r²SCAN with spin–orbit coupling run on Bi4RuI2 [I4/m], holes (remark: The undoped crystal's own electrons and holes change the coefficient by 10 μV/K or more up to 10¹⁹ per cm³ at 600 K and up to 10²⁰ at 900 K, and the second set's often at heavier doping and lower temperature too. Those values, of which some even have their sign reversed, hang on the gap, and on giving electrons and holes the same relaxation time. r2SCAN usually makes a gap too narrow. HSE06 gives these bands a gap of 0.83 eV) finished: S at carrier concentration 1e+18 cm⁻³ and T = 600 K = -173 μV K⁻¹, S at carrier concentration 1e+19 cm⁻³ and T = 600 K = 487 μV K⁻¹, S at carrier concentration 1e+20 cm⁻³ and T = 600 K = 344 μV K⁻¹, S at carrier concentration 1e+21 cm⁻³ and T = 600 K = 144 μV K⁻¹